{"compound": "Sr₄BaN₂S₂", "space_group": "C2/m", "method": "PBEsol", "hole mass (harmonic mean over directions) [m_e]": 1.803, "shear modulus (Hill average) [GPa]": 24.60, "Young's modulus (Hill average) [GPa]": 63.59, "highest zone-centre vibration of the computed cell [cm⁻¹]": 375.8, "energy of mixing from Sr5N2S2 and Ba5N2S2 in the C2/m structure [meV/atom]": 5.985, "Poisson's ratio (Hill average)": 0.293}
{"compound": "InB3N4", "space_group": "P-43m", "method": "LDA", "remark": "doubtful", "hole mass (harmonic mean over directions) [m_e]": 1.069}
{"compound": "CaThBr6", "space_group": "C2/m", "method": "r2SCAN+D3(BJ)", "hole mass (harmonic mean over directions) [m_e]": 1.870, "highest zone-centre vibration of the computed cell [cm⁻¹]": 223.0}
{"compound": "CdZnMgSeTe₂", "space_group": "C2", "method": "LDA", "hole mass (harmonic mean over directions) [m_e]": 0.232}
{"compound": "TlCaSeBr", "space_group": "R3m", "method": "LDA", "hole mass (harmonic mean over directions) [m_e]": 0.431, "shear modulus (Hill average) [GPa]": 13.32, "Young's modulus (Hill average) [GPa]": 34.56, "elastic constant C11 [GPa]": 49.09, "elastic constant C12 [GPa]": 20.09}
{"compound": "LaGe₂NbO₈", "space_group": "I4̄m2", "method": "r2SCAN", "remark": "doubtful", "hole mass (harmonic mean over directions) [m_e]": 0.859}
{"compound": "Ca₄Sr₂P₃At₃", "space_group": "C2/m", "method": "PBEsol", "hole mass (harmonic mean over directions) [m_e]": 0.525, "shear modulus (Hill average) [GPa]": 20.61, "Young's modulus (Hill average) [GPa]": 51.42, "highest zone-centre vibration of the computed cell [cm⁻¹]": 261.0, "energy of mixing from Sr2PAt and Ca2PAt in the R-3m structure [meV/atom]": 6.275, "Poisson's ratio (Hill average)": 0.247}
{"compound": "Mg4NbPN6", "space_group": "Cm", "method": "r2SCAN", "hole mass (harmonic mean over directions) [m_e]": 1.647}
{"compound": "ordered Rb₀.₅Cs₀.₅NaSe₀.₅S₀.₅", "space_group": "Imm2", "method": "r2SCAN", "hole mass (harmonic mean over directions) [m_e]": 1.274}
{"compound": "ZnCaBaSb₂", "space_group": "Cmc2₁", "method": "r2SCAN", "hole mass (harmonic mean over directions) [m_e]": 0.322}
{"compound": "Ta₂K₃SbO₉", "space_group": "P3̄m1", "method": "r2SCAN+D3(BJ)-ATM", "remark": "doubtful", "hole mass (harmonic mean over directions) [m_e]": 1.375}
{"compound": "ordered Zn₀.₅Hg₀.₅Te₀.₅Se₀.₅", "space_group": "Cm", "method": "mTASK", "hole mass (harmonic mean over directions) [m_e]": 0.185}
{"compound": "Sc2S2BrI", "space_group": "Pmm2", "method": "LDA", "hole mass (harmonic mean over directions) [m_e]": 0.433}
{"compound": "KRbCs₂ClF₃", "space_group": "Pm", "method": "r2SCAN", "remark": "doubtful", "hole mass (harmonic mean over directions) [m_e]": 2.849}
{"compound": "KGeO₆I", "space_group": "P312", "method": "r2SCAN", "remark": "doubtful", "hole mass (harmonic mean over directions) [m_e]": 4.956}
{"compound": "SrSiP₂", "space_group": "I4̄2d", "method": "PBEsol", "hole mass (harmonic mean over directions) [m_e]": 0.379, "shear modulus (Hill average) [GPa]": 27.54, "Young's modulus (Hill average) [GPa]": 71.46, "elastic constant C11 [GPa]": 139.5, "elastic constant C12 [GPa]": 57.32, "elastic constant C13 [GPa]": 35.76}
{"compound": "ordered Mg₀.₅Zn₀.₅Se", "space_group": "R3̄m", "method": "mBJ", "remark": "doubtful", "hole mass (harmonic mean over directions) [m_e]": 0.644}
{"compound": "Cd3Mg3S4Te2", "space_group": "P3m1", "method": "PBEsol", "hole mass (harmonic mean over directions) [m_e]": 0.439, "shear modulus (Hill average) [GPa]": 15.36, "Young's modulus (Hill average) [GPa]": 41.80, "elastic constant C11 [GPa]": 72.20, "elastic constant C12 [GPa]": 41.81}
{"compound": "InScCl₄Br₂", "space_group": "C2", "method": "rVV10", "remark": "doubtful", "hole mass (harmonic mean over directions) [m_e]": 1.145}
{"compound": "SnAs₂O₆F₂", "space_group": "P3̄m1", "method": "r2SCAN+D3(BJ)", "remark": "doubtful", "hole mass (harmonic mean over directions) [m_e]": 1.930}
{"compound": "ZnInScSe₃", "space_group": "Cmcm", "method": "PBEsol", "hole mass (harmonic mean over directions) [m_e]": 1.224, "shear modulus (Hill average) [GPa]": 15.64, "Young's modulus (Hill average) [GPa]": 40.63, "longitudinal speed of sound in a polycrystal [km/s]": 3.155, "transverse speed of sound in a polycrystal [km/s]": 1.691}
{"compound": "ordered Cd₀.₂₅Hg₀.₂₅Zn₀.₅Se", "space_group": "R3m", "method": "r2SCAN", "hole mass (harmonic mean over directions) [m_e]": 0.196}
{"compound": "Mg4CdZnO6", "space_group": "P-3m1", "method": "WC", "hole mass (harmonic mean over directions) [m_e]": 1.198}
{"compound": "Pb2Cd2SSe3", "space_group": "Pm", "method": "mTASK", "hole mass (harmonic mean over directions) [m_e]": 0.584}